Computed values

Crystal  Space group  Case  Functional  Remark  Result
chromium titanium hafnium nitride CrTi2HfN4  Cmmm, no. 65  -1% uniaxial strain along [010]  PET-OMat-S (machine-learned potential)  -  total energy per atom referenced to zero strain 1.443 meV atom⁻¹; axial stress under uniaxial loading (tensile positive) -4.696 GPa
calcium copper arsenide CaCuAs  I4_1md, no. 109  -  DFT-PBEsol  -  DOS within ~0.2 eV of E_F 0.304 states/eV per atom; energy difference ΔE with respect to the P63/mmc phase 59.63 meV atom⁻¹
rhombohedral LaCuO3  -  -0.5% biaxial strain in the (0001) plane  DFT-PBEsol  -  DOS within ~0.2 eV of E_F 0.267 states/eV per atom; total energy per atom referenced to zero strain 0.626 meV atom⁻¹
Br  Cmce, no. 64  -  G0W0+BSE  -  binding energy of the first direct exciton 0.722 eV; real part of the complex refractive index at 589 nm with excitonic effects 2.648
magnesium silver scandium selenide MgAgScSe3  Cm, no. 8  on the lattice of MgAgGaSe3  hybrid DFT (HSE06)  doubtful  directionally averaged hole effective mass (harmonic mean) 1.084 m_0
LiO2I  P4_2/ncm, no. 138  -  r2SCAN+D3(BJ)  doubtful  directionally averaged hole effective mass (harmonic mean) 0.654 m_0
Sc-Ru-Ir-Pb compound Sc3RuIr2Pb3  P-62m, no. 189  -  PET-OMAD-S (machine-learned potential)  -  formation energy from the elements -0.45 eV per atom
tantalum tungsten boride Ta2WB6  R-3m, no. 166  -2% uniaxial strain along [11-20]  DFT (r2SCAN)  -  average strain perpendicular to the loading direction 0.564 %
ScGeBiTe4  -  sheet, +1.5% biaxial strain in its plane  mTASK  -  directionally averaged hole effective mass (harmonic mean) 0.540 m_0
LuSnO  P4/nmm  -  BLYP  -  DOS within ~0.2 eV of E_F 0.234 states/eV per atom
Y4GeBiSe2  Imma, no. 74  -3% biaxial strain in the (001) plane  DFT (r2SCAN)  -  length of lattice vector a 8.157 angstrom; cell parameter along the b axis 8.188 angstrom; c 12.05 angstrom; crystal density 6.563 g/cm^3; average nearest-neighbor distance 2.865 angstrom; distance from yttrium to the closest atom in its first coordination shell 2.830 angstrom
nickel bismuth fluoride NiBiF5  C2/c, no. 15  spins parallel  DFT (r2SCAN)  -  calculated band gap 2.80 eV
SiGe5  P2_1/m, no. 11  -  hybrid DFT (HSE06)  -  calculated smallest valence-to-conduction band gap at the same k-point 1.168 eV
Ag2HfSO6  Fm-3m, no. 225  at 10 GPa  HLE17  -  calculated smallest valence-to-conduction band gap at the same k-point 3.036 eV
ordered Sr0.5Ca0.5S2  C2/m, no. 12  -  DFT-PBEsol  -  cell volume per atom 24.1 A^3/atom
calcium manganese molybdenum oxide Ca2MnMoO6  I4/m, no. 87  -  hybrid DFT (HSE06)  doubtful  magnetic moment per atom 0.13 μ_B/atom